Computed values

| crystal | symmetry | system | theory | remark | theoretical energy gap [eV] | experiment |
|---|---|---|---|---|---|---|
| ScV₃O₆ | R3 | - | DFT-HSE06 | doubtful | 1.7 | - |
| Mg2CdZnO4 | P-4m2 | at 2 GPa | DFT-PBEsol | - | 1.3 | - |
| SC16 GaAs | - | +3% [001] uniaxial strain, lateral dimensions fixed | DFT-HSE06 | - | 0.0 | unstrained GaAs (F-43m): band gap = 1.42 eV (300 K) |
| BeZnS₂ | P-4m2 | +3% [001] uniaxial strain, lateral dimensions fixed | WC | - | 2.9 | - |